## Bi2InPd7Sb2 (#12)
r2SCAN results
heat of formation: -0.36 eV atom⁻¹